Calculated properties

Crystal, Functional, Remark, Result
"single bismuth adatom at an A-type step, with its square microfacet, on Ag(111)", transition-state theory on r²SCAN+rVV10, "this method missed its lab check on barriers; the prefactor is assumed, and may be tenfold off", frequency per pathway of exchange descent at the step edge at 25 °C 3.2e+10 s⁻¹
a single Fe adatom at a B step (with a triangular microfacet) of Ti(0001), transition-state theory on r²SCAN+rVV10 with PBEsol's prefactor, "this method missed its lab check on barriers; the adatom is metastable, as it's lower once it enters or rearranges the surface; functionals disagree on its spin; the prefactor is assumed, and may be tenfold off", frequency per pathway of exchange descent at the step edge at 25 °C 1.8e+09 s⁻¹; frequency per pathway of exchange descent at the step edge at 100 °C 7.8e+09 s⁻¹; frequency per pathway of exchange descent at the step edge at 250 °C 4.2e+10 s⁻¹; frequency per pathway of exchange descent at the step edge at 400 °C 1.1e+11 s⁻¹
"Al/V(110), single adatom at a close-packed step", transition-state theory on RPBE with PBEsol's prefactor, "the same calculation in r2SCAN+rVV10 missed its lab check on barriers; the prefactor is assumed, and may be tenfold off", frequency per pathway of exchange descent at the step edge at 25 °C 6.1e+09 s⁻¹; frequency per pathway of exchange descent at the step edge at 100 °C 2.1e+10 s⁻¹; frequency per pathway of exchange descent at the step edge at 250 °C 8.2e+10 s⁻¹
a single Al adatom at a B step (with a triangular microfacet) of Ir(111), transition-state theory on RPBE with r²SCAN+rVV10's prefactor, "the same calculation in r2SCAN+rVV10 missed its lab check on barriers; the prefactor is assumed, and may be tenfold off", frequency per pathway of exchange descent at the step edge at 25 °C 34 s⁻¹; frequency per pathway of exchange descent at the step edge at 100 °C 5900 s⁻¹; frequency per pathway of exchange descent at the step edge at 250 °C 2.1e+06 s⁻¹; frequency per pathway of exchange descent at the step edge at 400 °C 5.5e+07 s⁻¹
a single Sn adatom at a B step (with a triangular microfacet) of Au(111), transition-state theory on PBEsol with r²SCAN+rVV10's prefactor, "the same calculation in r2SCAN+rVV10 missed its lab check on barriers; the prefactor is assumed, and may be tenfold off", frequency per pathway of exchange descent at the step edge at 25 °C 1.6e+10 s⁻¹; frequency per pathway of exchange descent at the step edge at 100 °C 4.2e+10 s⁻¹
a single Fe adatom at a B step (with a triangular microfacet) of Cu(111), transition-state theory on RPBE with r²SCAN+rVV10's prefactor, "the same calculation in r2SCAN+rVV10 missed its lab check on barriers; the prefactor is assumed, and may be tenfold off", frequency per pathway of exchange descent at the step edge at 25 °C 2e+10 s⁻¹; frequency per pathway of exchange descent at the step edge at 100 °C 5.2e+10 s⁻¹